Computed values

Task: estimate the r2SCAN+rVV10 result for Hf(NMe2)4 adsorbed on hydroxylated β-Ga2O3(010), with 5.8 terminal OH and 5.8 bridging OH per nm² (coverage 0.73 per nm², reacted: HfC8H26N4 (with H2 from the surface, on O)) (remark: not checked against measurements; other products may be lower).
Answer: energy change on reactive adsorption of the gas-phase molecule (negative if exothermic) -3.25 eV

Q: What does rev-vdW-DF2//r2SCAN+rVV10 give for Sn(NMe2)4 adsorbed on bare Ge(100), with buckled dimers (p(2×2)) (coverage 0.78 per nm², reacted: split into SnC6H18N3 (on Ge) and C2H6N (on Ge), 1 Sn-N bond opened) (remark: the same calculation in r2SCAN+rVV10 missed its lab check; other products may be lower)?
A: The energy change on reactive adsorption of the gas-phase molecule (negative if exothermic) is -3.87 eV.

Q: What does r2SCAN+rVV10 give for SiH3Cl adsorbed on bare NiSi(010), in the setting Pnma, whose b is the shortest axis (coverage 0.89 per nm², reacted: split into SiH3 (on Ni and Si) and Cl (on Si), 1 Si-Cl bond opened) (remark: not checked against measurements; the thin slab distorts; the surface is metastable, as it has a lower form; other products may be lower)?
A: The energy change on reactive adsorption of the gas-phase molecule (negative if exothermic) is -1.98 eV.

Task: estimate the r2SCAN+rVV10 result for O3 adsorbed on NH2/NH3-terminated GaN(0001), 3 NH2 and 1 NH3 per 4 top Ga atoms (coverage 0.95 per nm², reacted: split into O (on N) and O2 (unbound), 1 O-O bond opened) (remark: not checked against measurements; the slab has an unscreened polarization field; other products may be lower).
Answer: energy change on reactive adsorption of the gas-phase molecule (negative if exothermic) -1.99 eV

Q: What does HSE06-D3//r2SCAN+rVV10 give for H2S adsorbed on bare bixbyite-structured In2O3(111) (coverage 0.56 per nm², reacted: split into SH (on In) and H (on O), 1 S-H bond opened) (remark: not checked against measurements; other products may be lower)?
A: The energy change on reactive adsorption of the gas-phase molecule (negative if exothermic) is -2.42 eV.

Task: estimate the HSE06-D3//r2SCAN+rVV10 result for H2O2 on 1 ML CH3-capped Si(111) (one CH3 atop each top Si) (coverage 0.87 per nm², reacted: split into OH2 (unbound) and O (on Si), 1 O-O and 1 O-H bonds opened and 1 O-H bond formed) (remark: not checked against measurements; other products may be lower).
Answer: energy change on reactive adsorption of the gas-phase molecule (negative if exothermic) -4.30 eV

Task: estimate the ωB97M-V//r2SCAN+rVV10 result for InMe3 adsorbed on bare β-Si3N4(0001) (coverage 0.67 per nm², reacted: split into In (on N) and 3 × CH3 (on Si), 3 In-C bonds opened) (remark: not checked against measurements; the surface is metastable, as it has a lower form; other products may be lower).
Answer: energy change on reactive adsorption of the gas-phase molecule (negative if exothermic) -7.44 eV

Task: estimate the rev-vdW-DF2//r2SCAN+rVV10 result for HCl adsorbed on hydroxylated wurtzite ZnO(0001), with 5.6 bridging OH per nm² (coverage 0.92 per nm², reacted: split into Cl (on Zn) and H (on O), 1 Cl-H bond opened) (remark: not checked against measurements; the slab has an unscreened polarization field).
Answer: energy change on reactive adsorption of the gas-phase molecule (negative if exothermic) -2.18 eV

Q: What does RPBE give for ClF on an otherwise clean Cu(111) surface (coverage 1.14 per nm², reacted: split into F (on Cu) and Cl (on Cu), 1 Cl-F bond opened) (remark: the same calculation in r2SCAN+rVV10 missed its lab check)?
A: The energy change on reactive adsorption of the gas-phase molecule (negative if exothermic) is -3.73 eV.

Q: What does r2SCAN+rVV10 give for hydroxylated monoclinic ZrO2(-111) (4.5 bridging OH per nm²) with adsorbed SiHCl3 (coverage 0.75 per nm², reacted: split into SiHCl2 (on O and Zr) and Cl (on Zr), 1 Si-Cl bond opened) (remark: not checked against measurements; other products may be lower)?
A: The energy change on reactive adsorption of the gas-phase molecule (negative if exothermic) is -2.29 eV.

Q: What does r2SCAN+rVV10 give for SiH3(NMe2) adsorbed on bare rutile SnO2(110) (coverage 0.78 per nm², reacted: split into SiC2H8N (on O) and H (on O), 1 Si-H bond opened) (remark: not checked against measurements; electrons probably enter the slab's conduction band, so it's sensitive to the cell and method; depends on the slab's thickness; other products may be lower)?
A: The energy change on reactive adsorption of the gas-phase molecule (negative if exothermic) is -3.56 eV.

Task: estimate the r2SCAN+rVV10 result for trifluoroacetylacetone (enol) adsorbed on bare TiN(100) (coverage 0.86 per nm², reacted: split into C5H5O2F2 (on Ti) and F (on Ti), 1 C-F bond opened) (remark: this method missed its lab check; other products may be lower).
Answer: energy change on reactive adsorption of the gas-phase molecule (negative if exothermic) -4.11 eV

Q: What does RPBE give for AsH3 on O-precovered Ru(0001) (quarter monolayer, hcp hollows, 2×2 periodicity) (coverage 0.99 per nm², reacted: split into As (on Ru) and 3 × H (on Ru), 3 As-H bonds opened) (remark: not checked against measurements; other products may be lower)?
A: The energy change on reactive adsorption of the gas-phase molecule (negative if exothermic) is -2.06 eV.

Q: What does RPBE-D3//r2SCAN+rVV10 give for MeCHO adsorbed on Si0.5Ge0.5(100)-(2×1), with one H on each dimer atom (coverage 0.82 per nm², reacted: C2H5O (with H from the surface, on Si)) (remark: not checked against measurements; one random arrangement of the alloy; other products may be lower)?
A: The energy change on reactive adsorption of the gas-phase molecule (negative if exothermic) is -1.52 eV.

Q: What does rev-vdW-DF2 give for SiMe3(OMe) adsorbed on bare RuAl(110) (coverage 1.00 per nm², reacted: split into SiC3H9O (on Al and Ru) and CH3 (on Al and Ru), 1 C-O bond opened) (remark: the same calculation in r2SCAN+rVV10 missed its lab check; other products may be lower)?
A: The energy change on reactive adsorption of the gas-phase molecule (negative if exothermic) is -2.19 eV.

Task: estimate the r2SCAN+rVV10 result for iPrOH adsorbed on bare AlN(10-10) (coverage 1.08 per nm², reacted: split into C3H7O (on Al) and H (on N), 1 O-H bond opened) (remark: not checked against measurements; other products may be lower).
Answer: energy change on reactive adsorption of the gas-phase molecule (negative if exothermic) -3.32 eV

Task: estimate the r2SCAN+rVV10 result for trisilylamine adsorbed on Ir(111), with a quarter layer of O in fcc hollows (2×2) (coverage 0.98 per nm², reacted: split into Si3NH4 (on Ir and O) and 5 × H (on Ir), 5 Si-H bonds opened) (remark: not checked against measurements; other products may be lower).
Answer: energy change on reactive adsorption of the gas-phase molecule (negative if exothermic) -7.02 eV

Task: estimate the rev-vdW-DF2 result for SiH3(NEt2) adsorbed on bare CoSi2(111), ending in a Si-Co-Si trilayer (coverage 0.91 per nm², reacted: split into SiC4H12N (on Co and Si) and H (on Co and Si), 1 Si-H bond opened) (remark: not checked against measurements; other products may be lower).
Answer: energy change on reactive adsorption of the gas-phase molecule (negative if exothermic) -2.35 eV

Task: estimate the rev-vdW-DF2//r2SCAN+rVV10 result for Hf(OtBu)4 adsorbed on hydroxylated anatase TiO2(001), with 4.7 terminal OH per nm² (coverage 0.39 per nm², reacted: HfC16H37O4 (with H from the surface, on O)) (remark: not checked against measurements; the real surface's reconstruction is left out; other products may be lower).
Answer: energy change on reactive adsorption of the gas-phase molecule (negative if exothermic) -1.37 eV

Q: What does vdW-DF2 give for MoOCl4 on an otherwise clean Rh(111) surface (coverage 1.01 per nm², reacted: split into MoOCl2 (on Rh) and 2 × Cl (on Rh), 2 Mo-Cl bonds opened) (remark: the same calculation in r2SCAN+rVV10 missed its lab check; other products may be lower)?
A: The energy change on reactive adsorption of the gas-phase molecule (negative if exothermic) is -3.00 eV.

Q: What does ωB97M-V//r2SCAN+rVV10 give for HBr on amorphous Si2N2O with NH2, OH and NH surface densities of 1.7, 3.4 and 3.4 nm⁻² (coverage 0.85 per nm², reacted: split into Br (unbound) and H (on N), 1 Br-H bond opened) (remark: not checked against measurements; one small patch, and a learned potential made the glass; the surface is metastable, as it has a lower form; other products may be lower)?
A: The energy change on reactive adsorption of the gas-phase molecule (negative if exothermic) is -1.14 eV.

Q: What does r2SCAN+rVV10 give for NEt3 adsorbed on amorphous SiO2 with 4.1 OH per nm² (coverage 0.69 per nm², reacted: C6H16N (with H from the surface, unbound)) (remark: this method missed its lab check; one small patch, and a learned potential made the glass; the surface is metastable, as it has a lower form; other products may be lower)?
A: The energy change on reactive adsorption of the gas-phase molecule (negative if exothermic) is -1.52 eV.

Q: What does rev-vdW-DF2 give for HfCl4/(2×1)-O/Mo(110) with half a monolayer of threefold-site O (coverage 0.89 per nm², reacted: split into HfCl3 (on Mo and O) and Cl (on Mo), 1 Hf-Cl bond opened) (remark: not checked against measurements; other products may be lower)?
A: The energy change on reactive adsorption of the gas-phase molecule (negative if exothermic) is -2.36 eV.

Task: estimate the rev-vdW-DF2//r2SCAN+rVV10 result for AlMe3 adsorbed on GaAs(100)-(2×2), ending in As-S pairs (coverage 0.78 per nm², reacted: split into AlC2H6 (on As and S) and CH3 (on As), 1 Al-C bond opened) (remark: not checked against measurements; counts from the monomer, though the vapour can be largely dimers; other products may be lower).
Answer: energy change on reactive adsorption of the gas-phase molecule (negative if exothermic) -1.40 eV